Computed values

Task: estimate the r²SCAN+rVV10 result for an unsupported 8-cation-layer HfO2 (110) slab cleaved from the monoclinic P21/c phase (biaxial strain ε = -1.5%, bare surfaces) (remark: not checked against measurements).
Answer: average Bader charge per cation in cation layer 1 from each surface, both sides averaged 2.57 e, average Bader charge per cation in cation layer 2 from each surface, both sides averaged 2.63 e, average Bader charge per cation in cation layer 3 from each surface, both sides averaged 2.64 e and average Bader charge per cation in cation layer 4 from each surface, both sides averaged 2.64 e

Task: estimate the r²SCAN+rVV10 result for an unsupported 4-cation-layer (111) slab cleaved from ferroelectric o-ZrO2 (Pca21) (polar c axis, 46 Å² surface cell with 4 H2O adsorbed per face and 1 H⁺ moved from the P+ face to the P− face) (remark: not checked against measurements).
Answer: average Bader charge on the cations of cation plane 1, counting from the surface with positive polarization charge 2.68 e, average Bader charge on the cations of cation plane 2, counting from the surface with positive polarization charge 2.68 e, average Bader charge on the cations of cation plane 3, counting from the surface with positive polarization charge 2.68 e and average Bader charge on the cations of cation plane 4, counting from the surface with positive polarization charge 2.68 e